Computed values

Q: What does r2SCAN+rVV10//rev-vdW-DF2 give for solid Hf(C17H29)(C7H7) (C17H29 has SMILES CC(C)c1c[c-](C(C)C)c(C(C)C)c1C(C)C, C7H7 has SMILES C1=CC=C[CH-]C=C1) (molecular crystal, space group P21/c, 4 formula units per primitive cell, hypothetical packing copied from the Zr analogue) (remark: the same calculation in rev-vdW-DF2 missed its lab check on differences between like compounds)?
A: The magnitude of the static lattice energy (vibrations neglected) is 142.0 kJ/mol and the heat of sublimation at 298 K (approximated as static energy − 2RT) is 137.0 kJ/mol.

Task: estimate the r2SCAN result for Ta at the metal/ceramic-type coincidence boundary joining Cu(111) to the Si-terminated (111) face of 3C-SiC (one solute atom per 0.72 nm², matched at 13:9 surface cells, rotated by 13.9°, SiC strained by -1.4% and -1.4%) (remark: not checked against measurements; an idealized interface, with no sites tried inside the SiC).
Answer: impurity segregation energy from substitutional solution in bulk copper, energetically most favourable site (negative if bound) -1.07 eV

Q: What does r2SCAN-D4//ωB97X-D3(BJ) give for the gas-phase ion-pair formation e⁻ + IrCp(CO)(NCMe) → Ir(CO)(NCMe)⁺ + Cp⁻ + e⁻ (NCMe: acetonitrile) (remark: not checked against measurements)?
A: The thermodynamic threshold (T = 0 K) is 8.73 eV.

Q: What does LDA give for polar orthorhombic (Pca21) Hf0.5Zr0.5O2 with Y on 12.5% of the cation sites and Nb on 12.5% of the cation sites (stress-free, one quasi-random Hf12Zr12Y4Nb4O64 cell, uniform polarization reversal with the polar and spacer layers swapping roles) (remark: not checked against measurements)?
A: The ΔE(reversed − initial), same dopant site occupancy is -6.2 meV per formula unit and the half of the polarisation reversal 2P_s along the c-axis is 55.9 μC cm⁻².

Task: estimate the LAK ΔSCF on r2SCAN geometries result for a Ga atom (with a share of the trapped electrons; neighbours O at 1.86, 1.90 and 1.93 Å; nearest metal Ga at 2.80 Å; 1.54 Å from the defect) at an O vacancy (charge 0; the missing O was bonded to 2 Ga and 2 Zn; nearest metals Ga at 1.5 Å, Ga at 1.7 Å, Zn at 2.5 Å, Zn at 2.6 Å and Ga at 3.3 Å) in a-GaZnO (Ga:Zn = 5:1) (remark: not checked against measurements; a learned potential made the glass).
Answer: Ga 2p core-level binding energy shift relative to the Ga average in the defect-free film 0.02 eV

Task: estimate the r2SCAN ΔSCF on HSE06 geometries result for an O atom (bonded to 2 Si at 1.61 Å with an angle of 160°; 3.1 Å from the defect's centre; 4.1 Å into the amorphous SiO2 from the interface at the Si face (0001) of 4H-SiC) at a C dangling bond (backed by three Si, a C adatom over a second-layer C) with added F (charge 0; 1.1 Å into the amorphous SiO2 from the interface at the Si face (0001) of 4H-SiC) in a stack of SiO₂ on the {0001} faces of 4H-SiC (remark: atoms' shifts narrowly missed their lab check; one small model of the interface).
Answer: O 1s binding energy shift with respect to the same atom without the defect -0.21 eV

Q: What does detailed balance with unit sticking on r2SCAN+rVV10//rev-vdW-DF2 give for Cl adatom on Mo(321) (remark: the same calculation in rev-vdW-DF2 missed its lab check on binding energies)?
A: The base-10 logarithm of the desorption rate constant in s⁻¹ at 200 °C is -37.4, the base-10 logarithm of the desorption rate constant in s⁻¹ at 300 °C is -28.4 and the base-10 logarithm of the desorption rate constant in s⁻¹ at 400 °C is -22.1.

Q: What does r2SCAN give for the oxygen–boron complex (OC–BC) in 4H-silicon carbide (4H polytype, charge -1, on the C site with 4 Si at 1.89 Å) (remark: such values missed their lab check)?
A: The C 1s ΔBE (initial state, defective minus perfect crystal, 2-atom average at 2.5 Å from the defect center) is -0.59 eV, the C 1s ΔBE (initial state, defective minus perfect crystal, 2-atom average at 3.1 Å from the defect center) is -0.59 eV, the C 1s ΔBE (initial state, defective minus perfect crystal, 2-atom average at 3.9 Å from the defect center) is -0.44 eV and the defect-induced change in the 1s binding energy of one carbon atom 4.4 Å from the center of the defect (initial-state model, relative to the perfect crystal) is 0.00 eV.

Q: What does PBEsol (partly with r2SCAN force constants) + T-matrix and Boltzmann transport give for P on Ga's site in zinc-blende GaAs in F-43m (charge +2, no free-carrier scattering, 1e20 defects/cm³) (remark: the same calculation in r2SCAN missed its lab check on dopants that give free carriers; the defect's scattering is probably a little low)?
A: The LTC at 300 K with the defect modelled solely by changes in interatomic force constants is 29.4 W/m·K.

Task: estimate the HSE06 on r2SCAN geometries result for a Ga atom (bonded to 4 O; 3.81 Å from the defect) at an O vacancy (charge 0; the missing O was bonded to 1 In and 2 Ga; nearest metals Ga at 1.5 Å, Ga at 1.7 Å, In at 2.4 Å, In at 3.2 Å and Ga at 3.6 Å) in amorphous InGaZnO₄ generated with a cooling rate of 3 K/ps (remark: such values missed their lab check; a learned potential made the glass).
Answer: C_Q (e²qQ/h) of ⁷¹Ga 27.8 MHz

Task: estimate the r2SCAN with HSE06 band edges + a polaron self-interaction correction result for Li on Hf's site in monoclinic HfO2 in P21/c (remark: a charge may not be stable).
Answer: 0–0 transition energy for electron capture starting from charge state -2 4.09 eV, d_FC (electron capture, initial charge state -2) 1.22 eV, mean phonon energy E_ph for capture of an electron by the -2 charge state 49 meV, S (Huang–Rhys, lower bound) for e⁻ capture at q = -2 24.9, classical activation energy for non-radiative electron capture by a centre of charge -2 1.70 eV and photoluminescence linewidth at 300 K for recombination of a conduction-band electron with the defect in charge state -2 0.67 eV

Q: What does LDA give for anatase TiO₂ co-doped with 2 Al and 2 Sb on Ti sites per 8 formula units (lowest arrangement found, stress-free) (remark: the same calculation in r2SCAN+rVV10 missed its lab check; these methods wrongly put other TiO2 phases below rutile)?
A: The total energy with respect to the rutile phase is 116.9 meV per formula unit.